Relaxed structures from a DFT study of these cases:
- the reaction Zr(NMe2)3* + F* + HNMe2(g) → Zr(NMe2)4* + HF(g) at a top Zr atom (originally bonded to 6 F; already out on the surface, 6.4 Å from its lattice site) on fluorinated monoclinic ZrO2(-111), with 18.0 F per nm²
- the reaction Zr(NMe2)4* → Zr vacancy + Zr(NMe2)4(g) at a top Zr atom (originally bonded to 6 F; already out on the surface, 6.4 Å from its lattice site) on fluorinated monoclinic ZrO2(-111), with 18.0 F per nm²
- the reaction Zr* + 4 F* → Zr vacancy + ZrF4(g) at a top Zr atom (originally bonded to 6 F; already out on the surface, 6.4 Å from its lattice site) on fluorinated monoclinic ZrO2(-111), with 18.0 F per nm²
- the reaction Zr* + 4 F* + 4 HNMe2(g) → Zr vacancy + Zr(NMe2)4(g) + 4 HF(g) at a top Zr atom (originally bonded to 6 F; already out on the surface, 6.4 Å from its lattice site) on fluorinated monoclinic ZrO2(-111), with 18.0 F per nm²
- the reaction Zr(NMe2)3* + F* + Ga(NMe2)3(g) → Zr(NMe2)4* + GaF(NMe2)2(g) at a top Zr atom (originally bonded to 6 F; already out on the surface, 6.4 Å from its lattice site) on fluorinated monoclinic ZrO2(-111), with 18.0 F per nm²
- the reaction Zr* + 4 F* + 4 Ga(NMe2)3(g) → Zr vacancy + Zr(NMe2)4(g) + 4 GaF(NMe2)2(g) at a top Zr atom (originally bonded to 6 F; already out on the surface, 6.4 Å from its lattice site) on fluorinated monoclinic ZrO2(-111), with 18.0 F per nm²
- a top Zr atom (originally bonded to 6 F; already out on the surface, 6.4 Å from its lattice site) carrying 3 NMe2 (the surface has 3 F fewer) on fluorinated monoclinic ZrO2(-111), with 18.0 F per nm²
- a top Zr atom (originally bonded to 6 F; already out on the surface, 6.4 Å from its lattice site) carrying 4 NMe2 (the surface has 4 F fewer) on fluorinated monoclinic ZrO2(-111), with 18.0 F per nm²

They can include metastable forms and reference structures, such as a clean host or a free molecule. Learned potentials proposed many of the starting structures, and made any amorphous part.

A slab (C8F44H24N4O48Zr36), relaxed in r2SCAN+rVV10 with the first 48 atoms held:
164
Lattice="11.9703 0 0 -4.9808 11.1149 0 0 0 30" pbc="T T F"
F 9.416 1.998 6.005
F 3.769 5.708 6.004
F -1.879 9.416 6
F 6.556 1.361 6.582
F 0.907 5.067 6.582
F 7.224 8.771 6.582
F 2.499 2.951 6.812
F 8.819 6.657 6.812
F 3.168 10.36 6.813
F -0.054 2.424 6.918
F 6.268 6.127 6.92
F 0.618 9.832 6.919
F 1.662 0.015 7.116
F 7.983 3.722 7.116
F 2.332 7.427 7.116
F 10.669 0.321 7.457
F 5.018 4.027 7.457
F -0.633 7.733 7.457
Zr 9.733 2.516 7.792
Zr 4.082 6.221 7.793
Zr -1.568 9.925 7.79
O 4.276 0.652 7.855
O -1.375 4.358 7.854
O 4.945 8.062 7.856
Zr 6.382 0.217 8.083
Zr 0.73 3.923 8.081
Zr 7.05 7.628 8.082
Zr 3.832 2.529 8.253
Zr -1.818 6.235 8.253
Zr 4.502 9.94 8.254
F 8.421 0.907 8.529
F 2.77 4.612 8.528
F -2.88 8.319 8.529
Zr 0.496 0.382 8.725
Zr 6.815 4.087 8.724
Zr 1.165 7.793 8.724
F 1.828 2.098 8.913
F 8.149 5.802 8.914
F 2.499 9.507 8.915
O 5.924 2.207 8.965
O 0.273 5.912 8.964
O 6.593 9.617 8.966
O -0.662 2.122 9.224
O 5.658 5.827 9.225
O 0.008 9.533 9.225
O 8.57 3.279 9.473
O 2.92 6.984 9.473
O -2.73 10.69 9.473
O 3.851 2.965 10.211
O -1.81 6.654 10.208
O 4.529 10.392 10.191
O 6.673 0.239 10.534
O 1.011 3.95 10.541
O 7.339 7.628 10.57
O 0.227 0.307 10.828
O 6.551 4.008 10.824
O 0.898 7.707 10.838
Zr 6.227 9.437 11.148
Zr 5.567 2.02 11.151
Zr -0.127 5.741 11.157
O 4.244 0.469 11.256
Zr -0.256 2.363 11.29
O -1.404 4.145 11.332
O 4.908 7.865 11.268
Zr 0.385 9.789 11.342
Zr 6.036 6.067 11.35
Zr 8.607 3.529 11.5
Zr 2.971 7.264 11.503
O 9.762 1.746 11.621
O 4.061 5.44 11.602
O -1.566 9.153 11.59
Zr -2.69 10.989 11.55
Zr 8.457 0.172 11.77
Zr 2.805 3.82 11.798
Zr -2.835 7.577 11.803
O 1.741 1.924 12.088
O 8.099 5.561 12.107
O 2.456 9.307 12.055
O 7.341 2.004 12.349
O 1.668 5.686 12.368
O -3.969 9.403 12.354
O 4.544 2.901 12.723
O -1.154 6.574 12.718
O 5.153 10.274 12.672
F -0.205 2.755 13.384
O 6.021 6.4 13.406
O 0.475 10.215 13.383
O 2.694 0.079 13.633
F 8.866 3.691 13.693
O 3.258 7.431 13.683
O 8.128 0.033 13.886
O -3.243 7.451 13.912
O 2.462 3.747 13.952
F 0.765 7.632 14.12
Zr 2.139 9.311 14.139
Zr 7.72 5.538 14.171
O 0.145 0.159 14.25
Zr 1.413 1.742 14.316
O 6.571 3.865 14.541
Zr 2.112 5.763 14.453
F 6.237 8.83 14.577
Zr -3.574 9.505 14.602
Zr 4.611 3.356 14.738
Zr 5.212 10.845 14.696
Zr 7.619 2.038 14.803
Zr -1.237 7.058 14.793
O 5.701 1.409 14.895
F 9.763 1.701 14.894
F 0.185 5.326 14.873
O -1.515 9.05 14.891
O 4.088 5.317 15.117
Zr -0.718 10.95 15.128
Zr 4.896 7.18 15.17
F 3.293 1.83 15.351
F 9.464 5.509 15.357
F 3.923 9.193 15.357
F 6.778 6.428 15.767
F 1.014 9.775 15.782
F -2.875 10.993 15.928
F 0.79 2.516 15.954
F 2.378 7.023 15.999
F 7.726 0.494 16.278
F -3.841 8.647 16.3
F 5.74 10.664 16.537
F -0.636 7.081 16.615
F 5 3.043 16.752
N 7.892 2.858 16.877
H 6.612 4.547 17.038
F 4.866 7.417 17.05
H 8.352 4.931 17.067
H 9.989 3.11 17.159
N 4.391 0.162 17.373
H 9.443 1.444 17.377
C 7.588 4.214 17.367
C 9.173 2.483 17.537
H 3.184 1.923 17.621
H 0.175 9.295 17.722
H -1.598 9.428 17.722
H 3.75 10.256 17.703
Zr 6.332 1.332 17.814
C -0.661 9.925 18.002
H 2.387 0.413 18.061
C 3.337 0.949 18.072
H 2.776 8.978 18.442
H 7.58 4.213 18.459
H 9.097 2.655 18.616
C 3.208 9.978 18.597
H 4.322 3.493 18.866
N 2.175 10.948 18.94
H 3.625 1.088 19.121
H -0.665 10.028 19.09
H 3.937 9.891 19.413
N 6.077 2.487 19.493
C 5.062 3.517 19.661
H 5.51 4.521 19.667
H 1.262 9.556 20.237
C 1.631 10.59 20.242
H 5.79 0.134 20.528
H 7.813 1.827 20.486
C 7.025 2.571 20.591
H 4.542 3.386 20.62
H 7.492 3.566 20.635
H 2.405 10.649 21.02
H 6.525 2.414 21.557

A slab (C8F44H24N4O48Zr36), relaxed in r2SCAN+rVV10 with the first 48 atoms held:
164
Lattice="11.9703 0 0 -4.9808 11.1149 0 0 0 30" pbc="T T F"
F 9.416 1.998 6.005
F 3.769 5.708 6.004
F -1.879 9.416 6
F 6.556 1.361 6.582
F 0.907 5.067 6.582
F 7.224 8.771 6.582
F 2.499 2.951 6.812
F 8.819 6.657 6.812
F 3.168 10.36 6.813
F -0.054 2.424 6.918
F 6.268 6.127 6.92
F 0.618 9.832 6.919
F 1.662 0.015 7.116
F 7.983 3.722 7.116
F 2.332 7.427 7.116
F 10.669 0.321 7.457
F 5.018 4.027 7.457
F -0.633 7.733 7.457
Zr 9.733 2.516 7.792
Zr 4.082 6.221 7.793
Zr -1.568 9.925 7.79
O 4.276 0.652 7.855
O -1.375 4.358 7.854
O 4.945 8.062 7.856
Zr 6.382 0.217 8.083
Zr 0.73 3.923 8.081
Zr 7.05 7.628 8.082
Zr 3.832 2.529 8.253
Zr -1.818 6.235 8.253
Zr 4.502 9.94 8.254
F 8.421 0.907 8.529
F 2.77 4.612 8.528
F -2.88 8.319 8.529
Zr 0.496 0.382 8.725
Zr 6.815 4.087 8.724
Zr 1.165 7.793 8.724
F 1.828 2.098 8.913
F 8.149 5.802 8.914
F 2.499 9.507 8.915
O 5.924 2.207 8.965
O 0.273 5.912 8.964
O 6.593 9.617 8.966
O -0.662 2.122 9.224
O 5.658 5.827 9.225
O 0.008 9.533 9.225
O 8.57 3.279 9.473
O 2.92 6.984 9.473
O -2.73 10.69 9.473
O 3.83 2.941 10.205
O -1.817 6.659 10.2
O 4.526 10.392 10.214
O 6.659 0.233 10.514
O 0.976 3.876 10.498
O 7.349 7.663 10.551
O 0.24 0.303 10.836
O 6.554 3.995 10.832
O 0.879 7.732 10.831
Zr 5.564 2.008 11.085
Zr -0.089 5.717 11.119
Zr 6.204 9.438 11.172
O 4.243 0.471 11.325
Zr -0.288 2.343 11.286
Zr 6.03 6.07 11.323
O 4.935 7.862 11.266
O -1.391 4.138 11.373
Zr 0.393 9.781 11.351
O 4.084 5.421 11.539
Zr 2.943 7.224 11.533
Zr -2.681 10.959 11.541
O 9.724 1.743 11.604
Zr 8.61 3.559 11.551
O -1.579 9.153 11.596
Zr 8.468 0.138 11.802
Zr 2.757 3.903 11.786
Zr -2.874 7.574 11.778
O 2.447 9.332 12.042
O 8.074 5.622 12.075
O 1.682 5.667 12.147
O 1.756 1.892 12.155
O 7.294 1.943 12.347
O -3.981 9.408 12.412
O 4.558 2.97 12.662
O -1.185 6.595 12.672
O 5.192 10.336 12.736
F -0.275 2.492 13.414
O 5.944 6.233 13.422
O 0.474 10.146 13.432
O 3.445 7.541 13.563
O 8.762 3.705 13.676
O -2.299 11.098 13.703
O 2.461 3.731 13.934
O -3.239 7.413 13.929
O 8.125 0.033 14.016
F 0.804 7.597 14.03
Zr 2.199 9.157 14.129
Zr 7.749 5.463 14.182
Zr 1.475 1.711 14.252
F 0.112 5.065 14.307
Zr 7.784 2.132 14.524
O 0.216 0.109 14.575
Zr 4.57 3.339 14.567
Zr -1.121 6.879 14.637
F 6.256 8.759 14.574
Zr -3.54 9.429 14.638
F 5.673 1.389 14.654
O 6.496 3.814 14.686
Zr 5.224 10.757 14.848
F 9.824 1.647 15.03
Zr 4.784 6.991 15.03
O -1.472 8.836 15.058
Zr -0.645 10.722 15.173
O 4.014 5.125 15.343
F 3.376 1.831 15.388
F 3.944 9.139 15.359
Zr 1.803 5.128 15.531
F -2.479 5.562 15.472
F 0.972 2.975 15.78
F 6.727 6.261 15.765
F 2.588 7.042 15.847
F 1.159 9.66 15.814
F -2.639 10.793 16.05
F 0.138 6.388 16.253
F 7.608 2.094 16.437
F 7.919 8.722 16.453
H 8.639 0.155 16.626
F 4.734 0.254 16.93
F 5.07 7.652 16.92
N 5.678 10.542 16.979
H 11.139 1.531 17.124
H 0.55 0.422 17.181
F 2.076 4.65 17.329
C 4.279 10.762 17.397
C 11.485 0.553 17.482
H 3.774 9.83 17.634
H 6.496 4.728 17.857
H 8.794 5.494 17.903
H -2.751 10.779 18.224
H 9.2 0.325 18.25
Zr 6.581 8.549 18.363
H 11.46 0.577 18.577
H 5.226 5.715 18.605
N 7.14 6.587 18.634
H -2.781 7.062 18.632
C 6.277 5.431 18.679
C 8.531 6.193 18.712
H 3.707 7.315 18.804
C -2.767 10.364 19.226
N -3.88 9.464 19.411
H -1.808 9.85 19.385
H 2.868 8.703 19.506
H 6.404 4.87 19.618
C 3.735 8.033 19.624
N 4.977 8.778 19.641
H 8.759 5.683 19.66
H 2.178 0.084 19.943
H 3.585 7.481 20.563
H 4.093 10.464 20.562
C -3.837 8.881 20.748
C 4.941 9.774 20.694
H 5.857 10.366 20.707
H 7.318 8.168 20.901
H -2.892 8.344 20.914
H -3.923 9.655 21.524
H 4.821 9.312 21.686

A slab (C8F44H24N4O48Zr36), relaxed in r2SCAN+rVV10 with the first 48 atoms held:
164
Lattice="11.9703 0 0 -4.9808 11.1149 0 0 0 30" pbc="T T F"
F 9.416 1.998 6.005
F 3.769 5.708 6.004
F -1.879 9.416 6
F 6.556 1.361 6.582
F 0.907 5.067 6.582
F 7.224 8.771 6.582
F 2.499 2.951 6.812
F 8.819 6.657 6.812
F 3.168 10.36 6.813
F -0.054 2.424 6.918
F 6.268 6.127 6.92
F 0.618 9.832 6.919
F 1.662 0.015 7.116
F 7.983 3.722 7.116
F 2.332 7.427 7.116
F 10.669 0.321 7.457
F 5.018 4.027 7.457
F -0.633 7.733 7.457
Zr 9.733 2.516 7.792
Zr 4.082 6.221 7.793
Zr -1.568 9.925 7.79
O 4.276 0.652 7.855
O -1.375 4.358 7.854
O 4.945 8.062 7.856
Zr 6.382 0.217 8.083
Zr 0.73 3.923 8.081
Zr 7.05 7.628 8.082
Zr 3.832 2.529 8.253
Zr -1.818 6.235 8.253
Zr 4.502 9.94 8.254
F 8.421 0.907 8.529
F 2.77 4.612 8.528
F -2.88 8.319 8.529
Zr 0.496 0.382 8.725
Zr 6.815 4.087 8.724
Zr 1.165 7.793 8.724
F 1.828 2.098 8.913
F 8.149 5.802 8.914
F 2.499 9.507 8.915
O 5.924 2.207 8.965
O 0.273 5.912 8.964
O 6.593 9.617 8.966
O -0.662 2.122 9.224
O 5.658 5.827 9.225
O 0.008 9.533 9.225
O 8.57 3.279 9.473
O 2.92 6.984 9.473
O -2.73 10.69 9.473
O 3.828 2.939 10.206
O -1.815 6.662 10.197
O 4.523 10.38 10.206
O 6.659 0.237 10.502
O 0.972 3.88 10.508
O 7.346 7.651 10.532
O 0.234 0.301 10.828
O 6.558 3.991 10.833
O 0.874 7.729 10.832
Zr 5.558 2.014 11.086
Zr -0.089 5.719 11.125
Zr 6.221 9.417 11.125
O 4.245 0.472 11.311
Zr -0.292 2.34 11.292
Zr 6.015 6.051 11.349
O 4.95 7.854 11.295
O -1.398 4.134 11.368
Zr 0.387 9.774 11.359
O 4.064 5.427 11.516
Zr -2.68 10.966 11.526
O 9.719 1.735 11.617
Zr 8.609 3.557 11.561
Zr 2.944 7.234 11.557
O -1.578 9.148 11.61
Zr 8.426 0.137 11.77
Zr 2.748 3.909 11.787
Zr -2.878 7.563 11.766
O 2.431 9.341 12.038
O 1.768 1.881 12.138
O 8.067 5.632 12.086
O 1.678 5.679 12.164
O 7.288 1.932 12.357
O -3.987 9.403 12.385
O 4.588 3.013 12.662
O -1.222 6.572 12.668
O 5.195 10.332 12.683
F -0.235 2.54 13.409
O 0.482 10.185 13.435
O 5.889 6.037 13.46
O 3.478 7.629 13.576
O 8.716 3.704 13.684
O -2.271 11.093 13.665
O 2.427 3.717 13.907
O -3.256 7.432 13.929
F 0.718 7.662 13.933
O 8.147 0.001 13.981
Zr 1.513 1.716 14.247
Zr 7.711 5.464 14.196
Zr 2.192 9.141 14.158
F 0.075 5.083 14.296
O 0.211 0.122 14.424
F 6.226 8.763 14.543
F 5.694 1.404 14.636
Zr 7.786 2.098 14.555
Zr 4.615 3.421 14.561
Zr -1.155 6.906 14.629
Zr -3.531 9.466 14.578
Zr 5.238 10.733 14.658
O 6.549 3.786 14.923
F 9.851 1.607 14.954
O -1.513 8.881 15.082
Zr 4.739 7.039 15.204
Zr -0.646 10.754 15.152
F 3.435 1.884 15.342
O 3.921 5.122 15.347
Zr 1.758 5.104 15.511
F -2.507 5.598 15.498
F 3.935 9.206 15.485
F 2.417 7.086 15.685
F 0.984 2.966 15.79
F 6.761 6.43 15.765
F 1.122 9.66 15.826
F -2.72 10.944 15.971
F 0.07 6.411 16.236
F 7.721 1.712 16.433
F 7.864 8.904 16.445
F 5.815 10.541 16.63
F 4.686 0.271 16.928
F 1.976 4.728 17.349
N 4.654 7.16 17.257
H 5.938 5.483 17.514
H 3.207 8.686 17.55
H -3.259 7.272 17.9
H 0.634 1.312 17.951
H 2.399 1.434 17.97
C 5.163 6.035 18.04
C 3.66 7.849 18.072
H 3.954 10.754 18.114
H 4.34 5.346 18.275
H 2.858 7.163 18.374
Zr 7.014 9.76 18.354
C 1.528 1.123 18.561
H 7.974 6.056 18.949
C 8.405 7.067 18.927
N -3.364 10.841 18.945
H 5.588 6.393 18.981
H 4.131 8.233 18.987
H 9.076 1.062 19.146
C 4.213 11.084 19.119
H -1.272 10.799 19.179
H 1.459 1.78 19.44
N 7.458 8.06 19.4
N 5.564 10.696 19.476
H -2.662 7.048 19.554
C -2.187 10.555 19.732
H 3.471 10.66 19.811
H -2.163 9.499 20.001
H 2.802 0.032 20.661
C 10.89 0.12 20.781
H 10.767 1.213 20.805
C 7.062 7.783 20.767
H 6.636 6.773 20.868
H 6.944 11.003 21.04
H 6.314 8.499 21.107
H 7.925 7.833 21.449
H 5.263 10.819 21.568
